Computed values

- HfMn4Pt15 (P4/mmm, No. 123): DFT (r2SCAN) occupation n_5d per Hf atom 2.9, centre of gravity of the occupied Hf 5d states with respect to the Fermi energy -3.91 eV, occupation n_3d per Mn atom 5.5, centre of gravity of the occupied Mn 3d states with respect to the Fermi energy -2.85 eV, occupation n_5d per Pt atom 9.0, centre of gravity of the occupied Pt 5d states with respect to the Fermi energy -3.48 eV
- CaMgCu2Ge2 (P-3m1): DFT (r2SCAN) shear modulus G 48.0 GPa, E 119 GPa, Poisson's ratio ν 0.24, mass density 5.27 g/cc, modulus of hydrostatic compression 71.6 GPa, elastic anisotropy (universal index) 0.72
- LaPdCuSb2 (P4/nmm, No. 129): DFT (r2SCAN) average Bader charge of La 1.59 e, average Bader charge of Pd -0.63 e, average Bader charge of Cu -0.21 e, average Bader charge of Sb -0.38 e
- Tl2USnSe4 (P2/m, No. 10): r2SCAN+rVV10 shifted to the HSE06 gap theoretical absorption onset energy minus bandgap 0.59 eV, lowest photon energy with direct absorption coefficient α_dir ≥ 10 μm⁻¹ 2.25 eV, absorption coefficient at 589 nm from direct transitions 5.2 per μm, ideal solar cell efficiency for a 0.5 μm thick absorber with direct absorption only 17.8 %